Calculated properties

compound; case; method; remark; result
V_O defect in the interface region of a-HfO2 on a-Al2O3; 0.5 Å from interface 2 in a-Al2O3, coordinated by 2 Al and 1 Hf; hybrid DFT (HSE06); "one site in one model; the glass itself may hold the carrier; this method missed its lab check"; "defect level (0/-2) above EV of a-HfO2 4.96 eV; trap depth below the conduction band of amorphous HfO2, 0/-2 transition 0.60 eV; defect level (0/-2) above EV of a-Al2O3 4.73 eV; trap depth below the conduction band of amorphous Al2O3, 0/-2 transition 0.70 eV"
an O vacancy with added 2 H near the interface of amorphous HfO2 on amorphous SiO2; 0.3 Å into the amorphous HfO2 from interface 1; HISS; "one site in one model; a metastable level in HSE06; the same calculation in HSE06 missed its lab check"; "defect level (+2/+1) above EV of a-HfO2 5.13 eV; defect level (+1/0) above EV of a-HfO2 1.70 eV; defect level (-1/-2) above EV of a-HfO2 4.74 eV"